{"formula": "Br3 Cs2 I3 Mg2", "sg": "Pm, #6", "xc": "HSE06", "calculated width of the largest electronic gap close to EF [eV]": 4.662, "calculated ε(lowest unoccupied) − ε(highest occupied) [eV]": 4.662}
{"formula": "Ba2 La1 Nb1 O6", "sg": "C2/m, #12", "case": "neutral antisite Nb on the La sublattice (Nb_La), supercell size: 40 atoms", "xc": "HSE03", "remark": "doubtful: the moment doesn't fit the electron count, so bands are partly filled on this k-mesh", "calculated width of the largest electronic gap close to EF [eV]": 2.601, "calculated ε(lowest unoccupied) − ε(highest occupied) [eV]": 0.000, "cell spin magnetic moment [μ_B]": 1.5, "largest on-site spin moment [μ_B]": 0.472}
{"formula": "ordered Hf0.25Zr0.75O2", "sg": "Pmm2, #25", "case": "neutral interstitial Zr (Zr_i), supercell size: 24 atoms", "xc": "PBE", "calculated width of the largest electronic gap close to EF [eV]": 2.237, "calculated ε(lowest unoccupied) − ε(highest occupied) [eV]": 0.807}
{"formula": "ordered Al0.5Ga0.5N", "sg": "P3m1, #156", "xc": "r2SCAN", "calculated width of the largest electronic gap close to EF [eV]": 3.381, "calculated ε(lowest unoccupied) − ε(highest occupied) [eV]": 3.381}
{"formula": "quartz (SiO2)", "sg": "P3221, #154", "xc": "PBE0@PBE", "calculated width of the largest electronic gap close to EF [eV]": 8.470, "calculated ε(lowest unoccupied) − ε(highest occupied) [eV]": 8.470, "experimental value": "band gap = 9.0 eV (quartz, approximate)"}
{"formula": "CdMnSe2", "sg": "Cm", "case": "neutral H interstitial, 32-atom cell", "xc": "WC", "calculated width of the largest electronic gap close to EF [eV]": 0.814, "calculated ε(lowest unoccupied) − ε(highest occupied) [eV]": 0.814}
{"formula": "eitelite Na2MgC2O6", "case": "P dopant on an O site (P_O), 1-in-24 replacement", "xc": "PBE", "calculated width of the largest electronic gap close to EF [eV]": 2.043, "calculated ε(lowest unoccupied) − ε(highest occupied) [eV]": 1.283}
{"formula": "Al1 As1 Ga2 P2", "sg": "P3m1, #156", "case": "C dopant on an As site (C_As), 1-in-4 replacement", "xc": "PBEsol+D3", "calculated width of the largest electronic gap close to EF [eV]": 1.099, "calculated ε(lowest unoccupied) − ε(highest occupied) [eV]": 0.000}
{"formula": "marcasite FeS2", "sg": "Pnnm", "case": "neutral Fe vacancy, 24-atom cell", "xc": "r²SCAN+rVV10", "calculated width of the largest electronic gap close to EF [eV]": 0.603, "calculated ε(lowest unoccupied) − ε(highest occupied) [eV]": 0.000}
{"formula": "Cd1 F6 Sn1", "sg": "R-3, #148", "xc": "revTPSS", "calculated width of the largest electronic gap close to EF [eV]": 4.226, "calculated ε(lowest unoccupied) − ε(highest occupied) [eV]": 4.226}
{"formula": "Al4 N5 Y1", "sg": "C2/m, #12", "case": "Cd dopant on an Al site (Cd_Al) (6-fold site), 1-in-24 replacement", "xc": "AM05", "calculated width of the largest electronic gap close to EF [eV]": 1.818, "calculated ε(lowest unoccupied) − ε(highest occupied) [eV]": 0.000}
{"formula": "Ga2 In2 S1 Te3", "sg": "P3m1, #156", "case": "Mg dopant on an In site (Mg_In) (next to 1 In and 3 S), 12.5% Mg doping", "xc": "PBE0", "remark": "doubtful: the cells may be in different spin or electronic states, so their differences needn't come from the stated change", "calculated width of the largest electronic gap close to EF [eV]": 1.001}
{"formula": "cooperite (PtS)", "case": "As dopant on a S site (As_S), (001)-oriented, in-plane biaxial strain of -0.75%, 1 of 16 sites doped", "xc": "PBE", "calculated width of the largest electronic gap close to EF [eV]": 0.378, "calculated ε(lowest unoccupied) − ε(highest occupied) [eV]": 0.000, "experimental value": "PtS (tetragonal, B17, P42/mmc): band gap = 0.64 eV (polycrystal, thermal gap, p-type)"}
{"formula": "Al1 Ga2 In3 P6", "sg": "P3m1, #156", "case": "Si dopant on a Ga site (Si_Ga) (site 1 of 2), 1-in-6 replacement", "xc": "PBEsol", "remark": "doubtful", "calculated width of the largest electronic gap close to EF [eV]": 0.312}
{"formula": "ordered Sn1.5Ge1.5N4", "sg": "R-3m, #166", "xc": "PBEsol0", "calculated width of the largest electronic gap close to EF [eV]": 2.459, "calculated ε(lowest unoccupied) − ε(highest occupied) [eV]": 2.459}
{"formula": "GeSi3", "sg": "Pmc21", "case": "Sb substituting for Ge, 1 in 8", "xc": "mBJ", "calculated width of the largest electronic gap close to EF [eV]": 0.697, "calculated ε(lowest unoccupied) − ε(highest occupied) [eV]": 0.000}
{"formula": "Hf2 Li6 O7", "sg": "C2/c, #15", "xc": "r2SCAN", "calculated width of the largest electronic gap close to EF [eV]": 4.838, "calculated ε(lowest unoccupied) − ε(highest occupied) [eV]": 4.838}
{"formula": "ordered Hf0.5Ti0.5Se2", "case": "Zr dopant on a Hf site (Zr_Hf) in a sheet, 1-in-6 replacement", "xc": "HSE06", "calculated width of the largest electronic gap close to EF [eV]": 0.660, "calculated ε(lowest unoccupied) − ε(highest occupied) [eV]": 0.660}
{"formula": "S1 Se1 Zr1", "case": "2D sheet", "xc": "HSEsol", "calculated width of the largest electronic gap close to EF [eV]": 1.328, "calculated ε(lowest unoccupied) − ε(highest occupied) [eV]": 1.328}
{"formula": "Al1 As4 Ga1 In2", "sg": "Pmm2, #25", "case": "Sn dopant on a Ga site (Sn_Ga), 1-in-4 replacement", "xc": "PBEsol", "calculated width of the largest electronic gap close to EF [eV]": 0.242, "calculated ε(lowest unoccupied) − ε(highest occupied) [eV]": 0.000}
{"formula": "C2 K2 Pt1", "sg": "P-3m1, #164", "xc": "r2SCAN", "calculated width of the largest electronic gap close to EF [eV]": 1.071, "calculated ε(lowest unoccupied) − ε(highest occupied) [eV]": 1.071}
{"formula": "HfSn2GeO8", "sg": "Cmm2", "case": "neutral H interstitial, 24-atom cell", "xc": "RPBE", "calculated width of the largest electronic gap close to EF [eV]": 1.216, "calculated ε(lowest unoccupied) − ε(highest occupied) [eV]": 0.000}
{"formula": "ordered Sn0.5Si0.5O2", "sg": "P-421m, #113", "case": "neutral antisite Sn on the Si sublattice (Sn_Si), supercell size: 24 atoms", "xc": "PBE+D3(BJ)", "calculated width of the largest electronic gap close to EF [eV]": 1.745, "calculated ε(lowest unoccupied) − ε(highest occupied) [eV]": 1.745}
{"formula": "ordered WS1.25Se0.75", "sg": "Cm, #8", "xc": "PBE+D3(BJ)", "calculated width of the largest electronic gap close to EF [eV]": 0.846, "calculated ε(lowest unoccupied) − ε(highest occupied) [eV]": 0.846}